Computed values

Within r²SCAN+rVV10, the reaction O-H* + WF6 → O-WF5* + HF at a full inhibitor layer of aniline (bound by aniline + OH* → C6H6N* + H2O; 4.5 per nm²) on amorphous Al2O3 with 7.2 OH per nm² (1.11 nm² cell) (remark: an unconfirmed saddle; one patch of a glass that a learned potential made; the slab has a lower form) is found to have a H–F distance of the forming or breaking bond in the activated complex of 1.09 angstrom, a W–O distance of the forming or breaking bond in the activated complex of 2.24 angstrom, an O–H distance of the forming or breaking bond in the activated complex of 1.35 angstrom and a W–F distance of the forming or breaking bond in the activated complex of 2.28 angstrom. Within r²SCAN+rVV10, the reaction O-H* + MoOF4 → O-MoOF3* + HF at a full inhibitor layer of bis(dimethylamino)dimethylsilane (bound by SiMe2(NMe2)2 + H* → SiC4H12N* + C2H7N; 2.1 per nm²), less one molecule per cell, on amorphous SiO2 with 4.1 OH per nm² (1.45 nm² cell) (remark: one patch of a glass that a learned potential made; the reference layer relaxed to a lower form; the slab has a lower form) is found to have a H–F distance of the forming or breaking bond in the activated complex of 1.47 angstrom, a Mo–O distance of the forming or breaking bond in the activated complex of 2.03 angstrom, a shortest of the 3 reacting O–H distances at the transition state of 1.04 angstrom, a longest of the 3 reacting O–H distances at the transition state of 1.36 angstrom and a Mo–F distance of the forming or breaking bond in the activated complex of 2.08 angstrom.